Computed values

According to LAK on r2SCAN geometries, a Zn atom (bonded to 4 O; 3.03 Å from the defect) at interstitial H (charge +1; as a hydroxyl; nearest metals Zn at 2.3 Å, Ga at 2.4 Å, Ga at 2.9 Å, Zn at 3.0 Å and Ga at 3.1 Å) in amorphous gallium zinc oxide with an atomic Ga:Zn ratio of 2:1 (remark: such values missed their lab check; a learned potential made the glass; includes a lasting rearrangement of the glass) has a ⁶⁷Zn quadrupolar coupling constant C_Q of -25.6 MHz.
According to r²SCAN, a Zn atom (bonded to 4 O; 3.70 Å from the defect) at an O vacancy holding one H (charge +1; as H on metal; the missing O was bonded to 4 In; nearest metals In at 2.0 Å, In at 2.4 Å, In at 2.4 Å, In at 2.9 Å and In at 3.4 Å) in amorphous In-Zn oxide (In:Zn = 5:1) (remark: such values missed their lab check; a learned potential made the glass) has a ⁶⁷Zn quadrupolar coupling constant C_Q of 25.5 MHz and a quadrupole asymmetry parameter η of 0.46.
At the HSE06 on r2SCAN geometries level, a Zn atom (neighbours O at 1.98, 1.99 and 2.08 Å; H at 1.58 Å; nearest metal Zn at 3.00 Å; 1.58 Å from the defect) at an O vacancy holding one H (charge -1; as H on metal; the missing O was bonded to 2 In and 2 Zn; nearest metals Zn at 2.1 Å, In at 2.2 Å, In at 2.3 Å, Zn at 2.8 Å and Zn at 3.0 Å) in amorphous indium zinc oxide with an atomic In:Zn ratio of 1:3 (remark: such values missed their lab check; a learned potential made the glass; it may ionize in a larger cell; metals trap two of the electrons, and in HSE06 such forms are almost never as stable as charge +1) shows a ⁶⁷Zn quadrupolar coupling constant C_Q of -25.4 MHz and a quadrupole asymmetry parameter η of 0.51.
According to r²SCAN, a Zn atom (bonded to 4 O; 3.69 Å from the defect) at interstitial H (charge -1; as a hydroxyl; nearest metals Ga at 2.4 Å, Zn at 2.4 Å, Zn at 2.8 Å, Zn at 3.0 Å and Zn at 3.1 Å) in amorphous gallium zinc oxide with an atomic Ga:Zn ratio of 1:5 (remark: such values missed their lab check; a learned potential made the glass; metals trap two of the electrons, and in HSE06 such forms are almost never as stable as charge +1; includes a lasting rearrangement of the glass) has a ⁶⁷Zn quadrupolar coupling constant C_Q of 8.6 MHz and a quadrupole asymmetry parameter η of 0.72.
At the r²SCAN level, a Zn atom (neighbours O at 1.93, 1.96, 1.99 and 2.04 Å; nearest metal Ga at 2.97 Å; 2.04 Å from the defect) at an O vacancy (charge +2; the missing O was bonded to 1 In and 2 Zn; nearest metals Zn at 2.0 Å, In at 2.2 Å, Zn at 2.4 Å, Ga at 2.7 Å and Ga at 2.7 Å) in amorphous InGaZnO4 (a-InGaZnO4) (remark: such values missed their lab check; a learned potential made the glass) shows a ⁶⁷Zn quadrupolar coupling constant C_Q of 23.3 MHz and a quadrupole asymmetry parameter η of 0.42.
At the HSE06 on r2SCAN geometries level, a Zn atom (bonded to 4 O at 1.92 to 2.03 Å) (the lower in coupling of 2 such) in a-InGaZnO (In:Ga:Zn = 5:1:6) (undefected host, quenched structure no. 6) (remark: such values missed their lab check; a learned potential made the glass) shows a ⁶⁷Zn quadrupolar coupling constant C_Q of -21.0 MHz.
According to r²SCAN, a Zn atom (bonded to 3 O at 1.86 to 1.99 Å) in amorphous gallium zinc oxide with an atomic Ga:Zn ratio of 1:1 (undefected host, quenched structure no. 5) (remark: such values missed their lab check; a learned potential made the glass) has a ⁶⁷Zn quadrupolar coupling constant C_Q of 40.6 MHz and a quadrupole asymmetry parameter η of 0.84.
According to LAK on r2SCAN geometries, a Zn atom (bonded to 4 O; 3.81 Å from the defect) at an O vacancy (charge 0; the missing O was bonded to 3 In and 1 Zn; nearest metals Zn at 1.5 Å, In at 2.1 Å, In at 2.1 Å, In at 2.6 Å and In at 3.5 Å) in amorphous In-Ga-Zn oxide (In:Ga:Zn = 2:1:1) (remark: such values missed their lab check; a learned potential made the glass; it may ionize in a larger cell) has a ⁶⁷Zn quadrupolar coupling constant C_Q of 21.2 MHz.
According to HSE06 on r2SCAN geometries, a Zn atom (bonded to 5 O; 3.55 Å from the defect) at interstitial H (charge +1; as a hydroxyl; nearest metals Ga at 2.3 Å, Zn at 2.4 Å, Zn at 2.4 Å, Ga at 2.7 Å and Ga at 3.0 Å) in a-InGaZnO (In:Ga:Zn = 1:4:1) (remark: such values missed their lab check; a learned potential made the glass; the sign means little, as η is near 1) has a ⁶⁷Zn quadrupolar coupling constant C_Q of -27.9 MHz.
According to HSE06 on r2SCAN geometries, a Zn atom (neighbours O at 1.93, 1.95 and 2.02 Å; H at 1.66 Å; nearest metal Zn at 2.92 Å; 1.66 Å from the defect) at an O vacancy holding one H (charge -1; as H on metal; the missing O was bonded to 1 Ga and 2 Zn; nearest metals Zn at 1.4 Å, Ga at 1.6 Å, Zn at 2.3 Å, Zn at 3.2 Å and Zn at 3.3 Å) in amorphous gallium zinc oxide with an atomic Ga:Zn ratio of 1:2 (remark: such values missed their lab check; a learned potential made the glass; metals trap two of the electrons, and in HSE06 such forms are almost never as stable as charge +1) has a ⁶⁷Zn quadrupolar coupling constant C_Q of -7.3 MHz and a quadrupole asymmetry parameter η of 0.84.
At the LAK on r2SCAN geometries level, a Zn atom (bonded to 4 O; 2.37 Å from the defect) at interstitial H (charge +1; as a hydroxyl; nearest metals Zn at 2.4 Å, Zn at 2.4 Å, Zn at 2.6 Å, Zn at 2.6 Å and In at 2.7 Å) in amorphous indium zinc oxide with an atomic In:Zn ratio of 1:5 (remark: such values missed their lab check; a learned potential made the glass) shows a ⁶⁷Zn quadrupolar coupling constant C_Q of 24.7 MHz.
According to HSE06 on r2SCAN geometries, a Zn atom (bonded to 4 O; to 5 O without the defect; 2.56 Å from the defect) at an O vacancy (charge +2; the missing O was bonded to 1 In, 1 Ga and 2 Zn; nearest metals Zn at 2.6 Å, In at 2.6 Å, Ga at 2.7 Å, Zn at 2.8 Å and Ga at 3.2 Å) in a-InGaZnO (In:Ga:Zn = 1:1:4) (remark: such values missed their lab check; a learned potential made the glass) has a ⁶⁷Zn quadrupolar coupling constant C_Q of 29.4 MHz.
According to LAK on r2SCAN geometries, a Zn atom (bonded to 4 O; 3.56 Å from the defect) at an O vacancy (charge +2; the missing O was bonded to 2 In and 1 Ga; nearest metals In at 2.2 Å, Ga at 2.8 Å, In at 3.0 Å, Zn at 3.2 Å and Ga at 3.3 Å) in amorphous In-Ga-Zn oxide (In:Ga:Zn = 1:3:2) (remark: such values missed their lab check; a learned potential made the glass) has a ⁶⁷Zn quadrupolar coupling constant C_Q of 22.8 MHz.
At the LAK on r2SCAN geometries level, a Zn atom (bonded to 4 O; 1.76 Å from the defect) at an O vacancy (charge +2; the missing O was bonded to 2 In and 2 Zn; nearest metals Zn at 1.8 Å, Zn at 2.0 Å, In at 2.4 Å, In at 2.4 Å and Ga at 3.1 Å) in a-InGaZnO (In:Ga:Zn = 5:1:3) (remark: such values missed their lab check; a learned potential made the glass; includes a lasting rearrangement of the glass) shows a ⁶⁷Zn quadrupolar coupling constant C_Q of -22.9 MHz.
According to LAK on r2SCAN geometries, a Zn atom (bonded to 4 O; 3.84 Å from the defect) at an O vacancy (charge 0; the missing O was bonded to 3 Ga and 1 Zn; nearest metals Ga at 1.4 Å, Ga at 1.8 Å, Zn at 2.6 Å, Ga at 2.8 Å and Ga at 3.5 Å) in amorphous gallium zinc oxide with an atomic Ga:Zn ratio of 5:1 (remark: such values missed their lab check; a learned potential made the glass; includes a lasting rearrangement of the glass) has a ⁶⁷Zn quadrupolar coupling constant C_Q of -12.1 MHz.
According to r²SCAN, a Zn atom (bonded to 5 O; 3.79 Å from the defect) at an O vacancy holding one H (charge -1; as H on metal; the missing O was bonded to 1 In and 2 Ga; nearest metals Ga at 1.9 Å, In at 2.0 Å, Ga at 2.5 Å, Zn at 2.7 Å and In at 3.1 Å) in a-InGaZnO (In:Ga:Zn = 1:2:1) (remark: such values missed their lab check; a learned potential made the glass; metals trap two of the electrons, and in HSE06 such forms are almost never as stable as charge +1; includes a lasting rearrangement of the glass) has a ⁶⁷Zn quadrupolar coupling constant C_Q of -11.9 MHz and a quadrupole asymmetry parameter η of 0.80.
At the HSE06 on r2SCAN geometries level, a Zn atom (bonded to 4 O; 3.63 Å from the defect) at an O vacancy (charge +2; the missing O was bonded to 2 In, 1 Ga and 1 Zn; nearest metals In at 2.3 Å, Zn at 2.5 Å, Ga at 2.8 Å, In at 2.8 Å and Ga at 3.0 Å) in a-InGaZnO (In:Ga:Zn = 1:1:2) (remark: such values missed their lab check; a learned potential made the glass) shows a ⁶⁷Zn quadrupolar coupling constant C_Q of -17.2 MHz.
According to LAK on r2SCAN geometries, a Zn atom (bonded to 4 O; 3.97 Å from the defect) at an O vacancy holding one H (charge +1; as H on metal; the missing O was bonded to 2 In and 1 Zn; nearest metals Zn at 1.8 Å, In at 2.0 Å, In at 2.3 Å, In at 3.2 Å and Zn at 3.5 Å) in amorphous In-Zn oxide (In:Zn = 1:2) (remark: such values missed their lab check; a learned potential made the glass) has a ⁶⁷Zn quadrupolar coupling constant C_Q of 33.0 MHz.
According to HSE06 on r2SCAN geometries, a Zn atom (bonded to 4 O; 2.55 Å from the defect) at an O vacancy (charge +2; the missing O was bonded to 2 In and 2 Zn; nearest metals In at 2.4 Å, In at 2.4 Å, Zn at 2.6 Å, Zn at 3.4 Å and Zn at 3.5 Å) in amorphous In-Ga-Zn oxide (In:Ga:Zn = 2:1:3) (remark: such values missed their lab check; a learned potential made the glass) has a ⁶⁷Zn quadrupolar coupling constant C_Q of 27.6 MHz.
According to LAK on r2SCAN geometries, a Zn atom (bonded to 4 O; 3.97 Å from the defect) at an O vacancy holding one H (charge -1; as H on metal; the missing O was bonded to 1 In, 2 Ga and 1 Zn; nearest metals Zn at 1.6 Å, Ga at 2.0 Å, Ga at 2.1 Å, In at 2.5 Å and Ga at 2.9 Å) in a-InGaZnO (In:Ga:Zn = 2:3:1) (remark: such values missed their lab check; a learned potential made the glass; it may ionize in a larger cell; metals trap two of the electrons, and in HSE06 such forms are almost never as stable as charge +1) has a ⁶⁷Zn quadrupolar coupling constant C_Q of 26.0 MHz.
At the HSE06 on r2SCAN geometries level, a Zn atom (bonded to 5 O at 1.93 to 2.14 Å) in a-InGaZnO (In:Ga:Zn = 2:1:2) (undefected host, quenched structure no. 5) (remark: such values missed their lab check; a learned potential made the glass) shows a ⁶⁷Zn quadrupolar coupling constant C_Q of -12.5 MHz.
At the r²SCAN level, a Zn atom (bonded to 4 O; 3.62 Å from the defect) at an O vacancy holding one H (charge -1; as H on metal; the missing O was bonded to 2 In and 1 Ga; nearest metals In at 1.8 Å, In at 1.8 Å, Ga at 2.1 Å, In at 3.1 Å and Ga at 3.2 Å) in amorphous In-Ga-Zn oxide (In:Ga:Zn = 4:2:3) (remark: such values missed their lab check; a learned potential made the glass; it may ionize in a larger cell; metals trap two of the electrons, and in HSE06 such forms are almost never as stable as charge +1) shows a ⁶⁷Zn quadrupolar coupling constant C_Q of -18.0 MHz and a quadrupole asymmetry parameter η of 0.59.
At the HSE06 on r2SCAN geometries level, a Zn atom (bonded to 4 O at 1.91 to 1.98 Å) in amorphous indium zinc oxide with an atomic In:Zn ratio of 2:1 (undefected host, quenched structure no. 4) (remark: such values missed their lab check; a learned potential made the glass) shows a ⁶⁷Zn quadrupolar coupling constant C_Q of -12.8 MHz.
According to r²SCAN, a Zn atom (bonded to 4 O; 3.74 Å from the defect) at interstitial H (charge +1; as a hydroxyl; nearest metals Ga at 2.4 Å, Ga at 2.5 Å, Zn at 2.8 Å, In at 3.4 Å and Zn at 3.5 Å) in a-InGaZnO (In:Ga:Zn = 1:3:6) (remark: such values missed their lab check; a learned potential made the glass) has a ⁶⁷Zn quadrupolar coupling constant C_Q of -18.8 MHz and a quadrupole asymmetry parameter η of 0.75.
According to r²SCAN, a Zn atom (bonded to 4 O; 3.85 Å from the defect) at an O vacancy with one H 2.3 Å away (charge -1; as H on metal; the missing O was bonded to 1 In and 3 Zn; the metals nearest to the vacant site are In at 1.5 Å, Zn at 1.7 Å, Zn at 1.9 Å, Zn at 2.4 Å and Zn at 3.4 Å) in amorphous In-Zn oxide (In:Zn = 1:1) (remark: such values missed their lab check; a learned potential made the glass; it may ionize in a larger cell; metals trap two of the electrons, and in HSE06 such forms are almost never as stable as charge +1) has a ⁶⁷Zn quadrupolar coupling constant C_Q of -19.2 MHz and a quadrupole asymmetry parameter η of 0.58.
According to LAK on r2SCAN geometries, a Zn atom (bonded to 5 O; 3.54 Å from the defect) at interstitial H (charge -1; as a hydroxyl; nearest metals In at 2.6 Å, In at 2.7 Å, In at 2.7 Å, In at 2.7 Å and In at 2.7 Å) in a-InGaZnO (In:Ga:Zn = 4:1:1) (remark: such values missed their lab check; a learned potential made the glass; the structure isn't a minimum in HSE06; it may ionize in a larger cell; metals trap two of the electrons, and in HSE06 such forms are almost never as stable as charge +1) has a ⁶⁷Zn quadrupolar coupling constant C_Q of -19.5 MHz.